First-principles data

Formula; Symmetry; Case; Theory; Computed band gap [eV]; measured
NbMoSe3Te; -; isolated sheet; DFT-PBEsol; 0.0; -
trigonal titanium tin sulfide TiSnS4; P-3m1, trigonal; -; r²SCAN+rVV10; 0.7; -
cubic titanium; Im-3m, cubic; -; PBE+rVV10L; 0.0; band gap = 0 eV (β (bcc), metallic, no gap)
InAlGa2N3P; Pm; -3% biaxial strain in the (001) plane, other dimensions held; RPBE; 0.0; -